1. La2NiCd4Ge2 (I4/mmm, #139): MACE-MPA-0 (machine-learned potential) shear modulus (Hill average) 28.47 GPa, Young's modulus (Hill average) 71.92 GPa, elastic constant C11 92.62 GPa, elastic constant C12 37.94 GPa, elastic constant C13 29.77 GPa, elastic constant C33 77.90 GPa
2. Mn5Ni (P-62m, #189): MEAM (force field) shear modulus (Hill average) 44.87 GPa, Young's modulus (Hill average) 121.7 GPa, elastic constant C11 205.5 GPa, elastic constant C12 114.3 GPa, elastic constant C13 101.6 GPa, elastic constant C33 219.8 GPa
3. Mn3Fe2Co2 (R3m, #160): SevenNet-0 (machine-learned potential) shear modulus (Hill average) 86.94 GPa, Young's modulus (Hill average) 235.2 GPa, elastic constant C11 416.7 GPa, elastic constant C12 175.7 GPa, elastic constant C13 183.2 GPa, elastic constant C33 483.3 GPa
4. BaCdBiF (P4/nmm, #129): PET-MAD-S 1.6 (machine-learned potential) shear modulus (Hill average) 17.05 GPa, Young's modulus (Hill average) 44.10 GPa, elastic constant C11 78.11 GPa, elastic constant C12 13.75 GPa, elastic constant C13 28.57 GPa, elastic constant C33 36.21 GPa